When a C atom (in C5H2F6O2; bonded to H and 2 C) of reacted hexafluoroacetylacetone (enol) (turned into C6H5F6O2 (with CH3 from the slab, on Si)) on α-cristobalite SiO2(101) with 2.4 OSiMe3 and 2.4 OH per nm² (coverage 0.61 per nm²) is calculated with r2SCAN ΔSCF on r2SCAN+rVV10 geometries (remark: its lab check passed, but had no case like this; one of several forms of this termination; other products may be lower), the C 1s XPS binding energy referred to the vacuum level of the surface before adsorption and calibrated to a single measured peak is 289.56 eV.